First-principles data

Q: What does DFT-HSE06 give for cubic ordered PbTe0.75S0.25 in Pm-3m (remark: doubtful: it includes the strain energy of another functional's geometry)?
A: The energy of mixing from PbS and PbTe in the Fm-3m structure is 62.78 meV/atom.